Simulation summary

At the PBEsol level, WCrZr10 (space group #2) (remark: without LO-TO splitting) shows a top zone-centre optical mode of 200 cm⁻¹.
According to HISS, Mo2V3NbSi2 (space group #25) (+1.5% uniaxial strain along [010]) has a computed energy gap of 0.0 eV.
According to PBEsol+DMFT, VNbBr6 (space group #162) (on the lattice of NbVI6) has a largest long-lived d-shell local moment in the paramagnetic state of 2.891 μ_B and a maximum short-time (τ = 0) d-shell moment of 3.032 μ_B.
According to MEAM (force field), Co2Fe2Mn3 (space group #160) (-0.5% biaxial strain in the (0001) plane) has an energy difference ΔE with respect to the unstrained lattice of 0.530 meV per atom and an average in-plane stress (tensile positive) of -1.464 GPa.
According to PBEsol, Co5Ir2 (space group C2/m) has a volume of 11 Å3/atom.
According to PBEsol, CdZnRh8Mg6 (space group #65) has an E_f of -0.3 eV atom⁻¹.
At the r2SCAN level, InGa3BP5 (space group R3m) (-2.25% biaxial strain in the (11-20) plane) shows a computed energy gap of 0.3 eV.
At the r2SCAN level, TiAl3-type InPd3 (space group #139) (+1.2% shear strain between [100] and [001]) shows an optical reflectivity at a wavelength of 589 nm of 62.71 %, a n(589 nm) of 2.405, an extinction coefficient at 589 nm of 3.768, a n(193 nm) of 1.343 and an extinction coefficient at 193 nm of 1.415.
At the TM level, Mo3S2Te4 (space group #156) (on the lattice of Sn3S2Te4) shows a density of states within about 0.2 eV of the Fermi energy of 0.633 states/eV per atom, a spin polarization ratio near the Fermi energy of 86.09 % and a largest on-site spin moment of 1.940 μ_B.
According to HSE06, AuTa2 (space group #12) has an E_f of 0.0 eV atom⁻¹.
According to r2SCAN, zinc-blende ZnTe (+2.4% shear strain between [110] and [001]) has an average electron effective mass of 0.11 m0. In experiments on unstrained ZnTe (F-43m), the electron mass is 0.12 m_e (weighted average over directions).
At the r2SCAN+D3(BJ) level, C6H5N3OS (space group #4) (at 6 GPa) shows a longest center-to-vertex distance in the S coordination polyhedron of 1.708 Å and a relative volume variation of -18.61 %.